compound & symmetry & case & method & result \\
\hline
cubic CoK3N6O12 & Fm-3 & neutral potassium monovacancy (site 1 of 2), 44-atom host supercell & DD-RSH-CAM & calculated largest Eg near the Fermi energy 3.124 eV; calculated HOMO-LUMO energy gap ΔEHL 1.274 eV; total magnetic moment per cell 1 μB; maximum local spin moment 0.476 μB \\
tetragonal Al3RhRu2 & P4/mmm & substitutional manganese on the rhodium site, sublattice concentration 1/4 & GGA-PBEsol & N(E) within ~0.4 eV of EF 0.579 states/eV per atom; DOS spin polarization near EF -8.52 %; total magnetic moment per cell 3.132 μB; maximum local spin moment 2.848 μB \\